DFT results

Compound, Space group, System, Functional, Result
one Re atom on a substrate-free 1H-NbS2 single layer with an isolated S vacancy in the upper atomic plane of S, -, landing site for approach from below, rev-vdW-DF2, electrons lost by Re according to Bader charge analysis 0.40 e; Hirshfeld magnetic moment of Re 0.00 Bohr magnetons; total spin moment of the cell 0.0 Bohr magnetons; minimum Re–S distance 2.25 Å; minimum Re–Nb distance 2.70 Å
"one Re atom on free-standing monolayer 1H-MoTe2 with two Te vacancies, one in each face and as close as they can be", -, where it lands, r²SCAN+rVV10, electrons lost by Re according to Bader charge analysis -0.27 e; Hirshfeld magnetic moment of Re 0.19 Bohr magnetons; total spin moment of the cell 1 Bohr magnetons; minimum Re–Mo distance 2.37 Å; minimum Re–Te distance 3.03 Å
2H-tungsten diselenide, -, "Re_W–V_Se pair, 2H polytype, at the measured lattice, charge -1, atom: Re with 5 Se at 2.47 to 2.50 Å, part of the defect", r²SCAN, Re Bader charge q (ground state) 0.41 e
2H-MoS2, P63/mmc, "P on S's site next to Re on Mo's site, 2H polytype, at the measured lattice, charge 0, atom: Re with 5 S at 2.37 to 2.39 Å and 1 P at 2.42 Å, part of the defect", r²SCAN, Re Bader charge q (ground state) 0.80 e